Computed values

| Formula | Symmetry | Case | measured | Functional | Remark | ΔHf [eV atom⁻¹] |
|---|---|---|---|---|---|---|
| trigonal Mn2Rh3Bi intermetallic | P-3m1 | - | - | PBEsol | - | -0.04 |
| tetragonal cesium scandium bromide (Cs2ScBr5) | P4/mmm | - | - | BLYP | - | -1.92 |
| CuGaSeTe | R3m | - | - | LDA | - | -0.25 |
| tetragonal hafnium tungsten nitride (Hf4WN4) | I4/m | - | - | BLYP | doubtful: it includes the strain energy of another functional's geometry | -1.46 |
| SrSn2Sb2 | R-3m | - | - | PBEsol | - | -0.44 |
| tetragonal LuCuSn2 intermetallic | P4/nmm | - | - | r2SCAN | - | -0.40 |
| monoclinic Sc3GaSb4Se4Te8 | Pm | - | - | LDA | doubtful: it includes the strain energy of another functional's geometry | -0.57 |
| orthorhombic Ga3AlAsBi3 | Pmm2 | - | - | rSCAN | doubtful: it includes the strain energy of another functional's geometry | -0.13 |
| triclinic palladium gallium chloride (PdGaCl6) | P-1 | - | - | PBEsol | - | -0.68 |
| trigonal ordered Sr0.5Ca0.5AuSi | P-3m1 | - | - | PBEsol | - | -0.66 |
| HfTi3Bi2P2 | P3m1 | - | - | HSE06 | doubtful: it includes the strain energy of another functional's geometry | -0.87 |
| rhombohedral scandium titanium phosphide (ScTiP2) | R-3m | - | - | HSE06 | doubtful: it includes the strain energy of another functional's geometry | -1.43 |
| rhombohedral magnesium nickel tin oxide (MgNiSn2O6) | R3 | - | - | HSE06 | doubtful: it includes the strain energy of another functional's geometry | -1.84 |
| triclinic lead cadmium tin selenide (Pb2Cd2SnSe5) | P-1 | P-1-ordered, unlike-pair fraction 60% | - | r2SCAN | doubtful: it includes the strain energy of another functional's geometry | -0.59 |
| tetragonal Ti2Co3Al intermetallic | P4/mmm | - | - | PET-OMat-S (machine-learned potential) | - | -0.49 |
| rhombohedral Hf3Se5Te | R3 | - | - | r²SCAN+D3(BJ) | - | -1.46 |
| tetragonal Hf4CO | I4_1md | - | - | MS-B86bl | doubtful: it includes the strain energy of another functional's geometry | -1.17 |
| rhombohedral strontium aluminum arsenide (SrAl2As2) | R-3m | - | - | SevenNet-l3i5 (machine-learned potential) | - | -0.64 |
| trigonal H2Mg2O3 | P-3m1 | - | - | RPA@r²SCAN | doubtful: it includes the strain energy of another functional's geometry | -2.21 |
| trigonal magnesium cobalt zinc oxide (MgCoZn4O6) | P3 | - | - | LDA | doubtful: it includes the strain energy of another functional's geometry | -1.77 |
| W2RuNi | P4/mmm | - | - | PBEsol | - | 0.00 |
| fluorite-type germanium(IV) oxide | - | - | GeO2 (hexagonal, P3121): formation enthalpy = -551 kJ/mol (298 K) | rev-vdW-DF2 | - | -1.16 |
| tetragonal barium lanthanum niobium oxide (BaLa2Nb2O9) | I4/mmm | - | - | MACE-MPA-0+D3(BJ) (machine-learned potential) | - | -3.21 |
| tetragonal iron gallium oxide (FeGaO4) | I4_1md | - | - | HSE06 | - | -1.19 |
| tetragonal Ti4Ru5Al intermetallic | P4/mmm | - | - | vdW-DF-cx | doubtful: it includes the strain energy of another functional's geometry | -0.75 |
| rhombohedral niobium zirconium tin oxide (NbZr3SnO10) | R3m | - | - | SCAN+rVV10 | doubtful: it includes the strain energy of another functional's geometry | -3.18 |
| orthorhombic sodium cadmium bromide (Na2CdBr4) | Cmmm | - | - | PBEsol | - | -1.39 |
| CaGeS2O8 | R-3m | - | - | r2SCAN | - | -1.76 |
| monoclinic trisilver arsenate (Ag3AsO4) | C2/c | - | Ag3AsO4 (cubic, P-43n): formation enthalpy = -634 kJ/mol (298 K) | r2SCAN | doubtful: two programs disagree under PBEsol | -0.78 |
| rhombohedral HgSnSeTe | R3m | - | - | RPA@r²SCAN | - | -0.18 |
| orthorhombic Ti3Ir2NiPb2Si | Amm2 | - | - | OFR2 | doubtful: it includes the strain energy of another functional's geometry | -0.40 |
| rhombohedral indium gallium aluminum arsenide (In3GaAl3As7) | R3m | - | - | PET-OMAD-S+D3(BJ) (machine-learned potential) | - | -0.22 |